Computed values

DFT-PBEsol gives Ba2MnCrO6 [P4/mmm] (remark: not the ground state) a volume per atom of 11.7 Å³ per atom.